First-principles data

RPBE//rev-vdW-DF2 predicts that the reaction Al(CH3CH(CH2)CH3)(acac)* → Al(acac)* + CH3CH(CH2)CH3* on Al/Cu-terminated η2-CuAl(001) (axes b < c < a) (acac: acetylacetonate) (remark: this method puts whole depositions too far uphill) has a reaction energy E_rxn, non-interacting separate adsorbates of 0.61 eV. RPBE//rev-vdW-DF2 predicts that the reaction AlHF* → AlF* + H* on Al-terminated D023-ZrAl3(110) (remark: this method puts whole depositions too far uphill) has a reaction energy E_rxn, non-interacting separate adsorbates of 0.09 eV. RPBE//rev-vdW-DF2 predicts that surface decomposition of Al(C₂H₅)Cl* to Al(C₂H₅)* + Cl* on the Al termination of Ni₂Al₃(10-11) (remark: this method puts whole depositions too far uphill) has a reaction energy E_rxn, non-interacting separate adsorbates of -0.55 eV. r2SCAN+rVV10//rev-vdW-DF2 predicts that the reaction MoH2(NH3)Cp2* → MoH2Cp2* + NH3* on Mo/N-terminated β-Mo2N(001) (remark: this method puts whole depositions too far uphill; an adsorbate's ring lies on the surface, and has nearly left its metal; the program warned about an electronic state) has a reaction energy E_rxn, non-interacting separate adsorbates of -0.66 eV. rev-vdW-DF2 gives the reaction Ti(N(CH3)2)2Cl* → Ti(N(CH3)2)2* + Cl* on Si/Ti-terminated Ti5Si3(0001) (remark: this method puts whole depositions too far uphill; the program warned about an electronic state) a reaction energy E_rxn, non-interacting separate adsorbates of -0.44 eV. r2SCAN+rVV10//rev-vdW-DF2 predicts that the reaction Si2H6* → 2 SiH3* on Ni/Si-terminated NiSi(111) precovered with 1.9 (Cp) per nm² (surface cell area 1.54 nm²) (remark: not checked against measurements) has a reaction energy E_rxn, non-interacting separate adsorbates of -1.60 eV. r2SCAN+rVV10//rev-vdW-DF2 gives Hf(NH₂)F₂(a) → HfF₂(a) + NH₂(a), HfN(100), Hf/N termination (remark: this method puts whole depositions too far uphill) a reaction energy E_rxn, non-interacting separate adsorbates of 0.59 eV. r2SCAN+rVV10//rev-vdW-DF2 gives CH₃OH* dissociation to CH₂OH* + H* on the RuAl(110) surface exposing both Al and Ru (remark: not checked against measurements; the slab's lower magnetic state isn't used) a reaction energy E_rxn, non-interacting separate adsorbates of -0.38 eV. RPBE//rev-vdW-DF2 predicts that the reaction Rh(acac)(cod)* + O* → Rh(acac)* + cyclo[CH(O)CH2CH2CHCHCH2CH2CH]* on Rh(100) (acac: acetylacetonate, cod: 1,5-cyclooctadiene) (remark: this method puts whole depositions too far uphill) has a reaction energy E_rxn, non-interacting separate adsorbates of 0.65 eV. RPBE//rev-vdW-DF2 predicts that the reaction SiHCl3* → SiHCl2* + Cl* on Si-terminated tetragonal WSi2(112) precovered with 12.9 O per nm² (1.24 nm² cell) (remark: not checked against measurements; the surface itself rearranges; may include a further rebuilding of the surface) has a reaction energy E_rxn, non-interacting separate adsorbates of -0.08 eV. optB88-vdW//rev-vdW-DF2 gives C–SiCl bond scission in cyclo[C(CH₃)(SiCl)CHCHCHCH]* giving (MeCp)* + SiCl* on Si-terminated ZrSi₂(021) (lattice axes c < a < b) (remark: not checked against measurements) a reaction energy E_rxn, non-interacting separate adsorbates of -0.79 eV. r2SCAN+rVV10//rev-vdW-DF2 gives the splitting of surface-bound SiH₂Cl₂ into adsorbed SiHCl₂ and one hydrogen adatom on the silicon-terminated (110) face of Mo₃Si precovered with 7.4 bromine atoms per square nanometer (surface cell area 1.35 nm²) (remark: not checked against measurements; an adsorbed state may be short-lived) a reaction energy E_rxn, non-interacting separate adsorbates of 0.95 eV. r2SCAN+rVV10//rev-vdW-DF2 gives the reaction COOH* → CO2* + H* on Si-terminated HfSi(210) (axes b < c < a) (remark: not checked against measurements) a reaction energy E_rxn, non-interacting separate adsorbates of -0.70 eV. RPBE//r2SCAN+rVV10 predicts that the etch step *TiF + *F → TiF2(g) (the Ti is an adatom, and takes F from the terrace) on Ti(0001) with 3.4×10¹⁴ cm⁻² F adsorbed on the terrace (1.19 nm² surface cell) (remark: not checked against measurements; its electronic state is in doubt; r2SCAN+rVV10's magnetism here may be an artefact) has a ΔE_rxn before desorption of the products of 0.19 eV and a reaction energy to the adsorbed product in its lowest form found of -0.05 eV. rev-vdW-DF2 on r2SCAN+rVV10 geometries predicts that the reaction Si-N + HBr → Si-Br + H-N of one molecule with one Si-N bond in amorphous silicon nitride with excess silicon and 13 at.% incorporated H (SiN:H, simulated as Si₅₂N₅₆H₁₆) (at one 1.73 Å bond picked as typical, with the attacked Si bonded to 1 H and 3 N, and the leaving N to 1 H and 2 Si at angles of 107° and 149° to the bond) (remark: the same calculation in r2SCAN+rVV10 missed its lab check on reaction energies; the glass is a bond-switching model; the molecule falls apart with no barrier; the attacked bond doesn't fully break) has an overall reaction energy from the free gas molecule and guest-free glass to the product (negative if downhill) of -0.03 eV. rev-vdW-DF2 predicts that the surface step NH₃* + O* → NH₂* + OH* on the (111) face of platinum (remark: not checked against measurements) has a reaction energy E_rxn, non-interacting separate adsorbates of 0.59 eV.